unmodified aluminum (111), ordered monolayer of the phosphonic acid C10H6F17O3P (R-PO(OH)2 → RPO3H* + ½ H2, R = 1H,1H,2H,2H-perfluorodecyl), molecules packed at 2.9 per nm², 1 to a cell; rev-vdW-DF2 (remark: this kind of calculation missed its lab check); monolayer thickness (from the uncoated surface's top atom to the molecules', not counting H) 13.3 Å
bare rutile SnO2(110), ordered monolayer of the phosphonic acid C12H27O3P (R-PO(OH)2 → RPO3H* + H*, R = dodecyl, H* on a surface anion), molecules packed at 2.33 per nm², 1 to a cell; rev-vdW-DF2 (remark: this kind of calculation missed its lab check; sensitive to the slab's thickness; protons moved, so the layer isn't quite the equation's product); monolayer thickness (from the uncoated surface's top atom to the molecules', not counting H) 8.2 Å